Calculated properties

compound & symmetry & case & functional & remark & maximum atom-resolved spin moment [μ_B] \\
\hline
Li$_{2}$Mn$_{9}$O$_{19}$ & #12 & - & DFT (r2SCAN) & - & 3.030 \\
ZnCr2O4 & Fd-3m & +2.4% biaxial strain in the (001) plane, other dimensions held & optB86b-vdW+U & not the ground state & 2.947 \\